DFT results

crystal & space group & system & theory & remark & result \\
\hline
polar orthorhombic (Pca21) HfO2 with Ba on 3.12% of the cation sites and compensating vacancies on 1.56% of the O sites & - & (111) film at +1% biaxial strain, one quasi-random Hf31BaO63 cell, lowest unconstrained path found for polarization reversal in 32 formula units & r2SCAN+rVV10 & not checked against measurements & barrier height for polarization switching 53.6 meV per formula unit \\
near-interface Si dangling bond with two Si and one O back-bonds at SiO2 on Si-strained Si0.75Ge0.25(001) & - & 0.7 Å into the Si0.75Ge0.25 from interface 2, total charge 0, reaction: Si• + HF → Si-F + H & LC-ωPBE + transition-state theory with a kT/h prefactor & one path at one site in one model; the released atom ends up bonded, not free; not checked against measurements & log10 kf (kf in s⁻¹, ZPE-corrected) at 125 °C -0.3; log10 kf (kf in s⁻¹, ZPE-corrected) at 400 °C 5.3; log10(k_reverse [s⁻¹]) at 125 °C, incl. ZPE -10.4; log10(k_reverse [s⁻¹]) at 400 °C, incl. ZPE -0.7 \\
bare W(110) & - & reaction [C2H5S]* + Hf(NMe2)4 → NMe2* + [C2H5S]Hf(NMe2)3 (Hf(NMe2)4 = tetrakis(dimethylamido)hafnium) at a full inhibitor layer of diethyl sulfide (bound by Et2S → C2H5S* + C2H5*; 2.7 per nm²), 1.48 nm² cell & rev-vdW-DF2//r2SCAN+rVV10 & not checked against measurements & reaction energy to the adsorbed products, relative to the separated reactants 1.60 eV; reaction energy to the fully separated products, referenced to the separated reactants 2.09 eV \\
polar orthorhombic (Pca21) Hf0.5Zr0.5O2 with Lu on 6.25% of the cation sites and Ta on 6.25% of the cation sites & - & zero pressure, one Hf14Zr14Lu2Ta2O64 SQS & r2SCAN & - & ⟨ε^S⟩, static relative permittivity 24.0; static dielectric constant for E ∥ a (long axis), clamped cell 20.9; clamped static relative permittivity along b 26.4; static dielectric tensor component ε33 at fixed strain, with 3 along the polar axis c 24.7 \\
monoclinic HfO2(001) hydroxylated to 7.6 bridged OH groups/nm² & - & C atom (in C8H25HfN4; bonded to 3 H and N; C-N 1.45 Å; one of 6 alike) of reacted Hf(NMe2)4 (turned into C8H25HfN4 (with H from the slab, on Hf and O)), adsorbed at an areal density of 0.95/nm² & HSE06 ΔSCF on r2SCAN+rVV10 geometries & its lab check passed, but had no case like this; other products may be lower & C 1s binding energy (referenced to the vacuum level of the adsorbate-free surface, calibrated to one measured line) 291.08 eV \\
polar orthorhombic ZrO2 & - & hydrogen interstitial & HSE06 & - & nearest-neighbor H-O distance (charge state +1) 0.97 Å; nearest-neighbor H-Zr distance (charge state -1) 1.97 Å \\
the aqueous cleavage of the Si-O bond of Si(CH2Cl)(OH)2-OSiH3 (a cluster model of a low-k film or a silane's monolayer) by HF & - & 3 further explicit waters, etchant at 1 mol/L, associative path & PBE0-D3(BJ)/SMD//B3LYP-D4 & this method missed its lab check & Gibbs free energy barrier at 25 °C (largest rise from the reactants or any preceding minimum) 55.7 kJ mol⁻¹; log10 of the Eyring rate constant per bond (s⁻¹) at 25 °C and 1 M etchant 3.0 \\
reaction Mo((CH3)3CN)2Cl2(g) + 9 H2O2(g) → Mo(s) + 2 CH3CN(g) + 4 CO(g) + 2 HCl(g) + 14 H2O(g) & - & - & RPBE//rev-vdW-DF2 & this method missed its lab check, putting depositions too far uphill & reaction energy without zero-point or thermal corrections -20.41 eV; ΔrG at 200 °C, pi = 1 bar for every gas -29.77 eV; ΔrG at 300 °C, pi = 1 bar for every gas -31.54 eV; ΔrG at 400 °C, pi = 1 bar for every gas -33.28 eV \\
gas-phase dissociation InMeF⁺ → InF⁺ + CH3 & - & - & ωB97M-V//ωB97X-D3(BJ) & not checked against measurements & energy of dissociation at 0 K 3.36 eV \\
aqueous conversion of [Mn(C2H3N3)(H2O)5]²⁺ (octahedral, sextet, ligand bound by 1 ring N, protonated at ring N) to [Mn(C2H3N3)(H2O)6]²⁺ (pentagonal bipyramidal, sextet, ligand bound by 1 ring N, protonated at ring N) & - & balanced by liquid water; ligand, in any protonation state: 1,2,4-triazole & ωB97M-V/SMD//B3LYP-D4 with no outer waters & not checked against measurements & standard-state Gibbs free energy change (25 °C) 22.6 kJ mol⁻¹ \\
diamond cubic Si & No. 227 & technetium interstitial, charge 0, spin 1/2, about D2d symmetry, nucleus: Si with 4 Si at 2.35 to 2.36 Å, 4.52 Å from the atom with the most spin, mean of 8 alike & HSE06 & sensitive to the k-mesh; the isotropic part lacks core polarization & ²⁹Si A-tensor principal component of least magnitude -16.7 MHz; middle principal silicon-29 HFC value by magnitude -17.3 MHz; ²⁹Si A-tensor eigenvalue of greatest magnitude -19.3 MHz \\
MeCp adsorbed on Pt(111) & - & - & RPBE//rev-vdW-DF2 & the same calculation in rev-vdW-DF2 missed its lab check & ΔE_form (ref. CH4(g) and H2(g)) 6.71 eV \\
β-Si3N4(0001) with 6.0 NH2 and 6.0 NH per nm² & - & reaction N-Si(SiCl3)Cl2* + H → N-Si(SiCl3)Cl* + HCl (ligand's removal by a hydrogen atom; following N-H* + Si2Cl6 → N-Si(SiCl3)Cl2* + HCl; the grafted Si is bonded to one NH of the surface; SiCl3 = trichlorosilyl), 1.50 nm² cell & HSE06-D3(BJ)//r2SCAN+rVV10 & not checked against measurements & activation barrier relative to the adsorbed state 0.59 eV; transition-state energy relative to the separated reactants 0.57 eV; reverse activation barrier measured from the adsorbed final state 0.61 eV; overall activation energy, largest rise from any state to a later one, with desorption included 0.59 eV \\
wurtzite Al0.75Sc0.25N with Zn on 4.17% of the cation sites and Hf on 4.17% of the cation sites & - & stress-free, one quasi-random Al32Sc12Hf2Zn2N48 cell, single domain & r2SCAN & the same calculation in r2SCAN+rVV10 missed its lab check & d33 piezoelectric coefficient 16.2 pm/V; d31 piezoelectric coefficient -6.0 pm/V; d15 piezoelectric coefficient -2.7 pm/V; piezoelectric strain coefficient d33,f of a laterally clamped film, along c 9.62 pm/V \\
LaNi2Si2 & I4/mmm & r2SCAN structure & r2SCAN + SOC + Boltzmann transport with a constant mean free path & the same calculation in r2SCAN missed its lab check & 295 K ordinary Hall coeff. (low field, B along a, − for electrons, + for holes) 1.61 ×10⁻¹⁰ m³/C; low-field ordinary Hall coefficient RH at 295 K for B ∥ c -1.38 ×10⁻¹⁰ m³/C; direction-averaged initial slope dρ_H/dB of the ordinary Hall resistivity at 295 K (negative if electron-like) 0.614 ×10⁻¹⁰ m³/C \\
amorphous indium zinc oxide with an atomic In:Zn ratio of 1:5 & - & O atom (bonded to 1 In and 3 Zn; 2.94 Å from the defect) (the higher in shift of 2 such) at an O vacancy (charge 0; the missing O was bonded to 1 In and 4 Zn; nearest metals Zn at 1.7 Å, Zn at 1.7 Å, In at 2.3 Å, Zn at 2.3 Å and Zn at 2.4 Å) & r2SCAN & not checked against measurements; a learned potential made the glass; it may ionize in a larger cell; with the core hole its sign may differ & initial-state O 1s core-level binding energy shift relative to the O average in the defect-free film 0.24 eV; change in the atom's initial-state O 1s binding energy on introducing the defect 0.04 eV \\